| Compound | System | Theory | Remark | log10 of the ratio of the uptake rate on Mo(110) to that on Al2O3 at 150 °C | log10 of the ratio of the uptake rate on Mo(110) to that on Al2O3 at 250 °C | log10 of the ratio of the uptake rate on Mo(110) to that on Al2O3 at 350 °C |
|---|---|---|---|---|---|---|
| clean molybdenum (110) versus OH-terminated amorphous Al2O3 (7.2 OH/nm²) | initial uptake of GaCl3 with no inhibitor, under 10 Pa of precursor | transition-state theory on r2SCAN+rVV10 (no better than guessing on published processes) | this method missed its lab check on sticking probabilities; first steps on ideal surfaces, not a film's selectivity; one patch of a glass that a learned potential made; the slab has a lower form; this approach missed its lab check on selectivity; uptake on Al2O3 may be too high; uptake on Mo(110) may be too high | 0.0 | 0.0 | 0.0 |